Q: What does r²SCAN give for Al<sub>4</sub>HgIn<sub>3</sub>Zn<sub>4</sub> (I4mm)?
A: The ΔE<sub>mix</sub> vs. P4/nmm ZnInAl and P4/nmm ZnHgAl is 0.997 meV per atom.